hybrid DFT (HSE06) predicts that S on Si's site with added H near the interface of SiO2 on Si(001) (model 3) (3.7 Å into the Si from interface 1) (remark: one site in one model; shallow levels aren't counted) has a stable charge across the gap of Si of 1 e. HISS predicts that a Si dangling bond with two Si back bonds and one O back bond near the Si(001)/HfSiO$_{4}$ interface after Cl addition (d = 0.6 Å into Si, interface 2: lower Si(001)/HfSiO$_{4}$) (remark: one site in one model; shallow levels aren't counted; a lower structure may be missing) has a stable charge across the gap of Si of 0.00 e.